First-principles data

formula, symmetry, system, theory, lowest ω_opt(Γ) (< 0 if imaginary) [cm^-1]
InAl3P3As, P3m1, on the lattice of InAl3P3Sb, PET-OMat-S (machine-learned potential), 59.14
WRu3Co2, P-6m2, -, DFT (PBEsol), 73.16
rhombohedral Cd2 Mg1 O4 Zn1, R3m, applied [0001]–[11-20] shear of +5.4%, DFT (r2SCAN), 20.92
tetragonal Al2 Cu1 Rh1, P4/mmm, -, HSE03, 103.8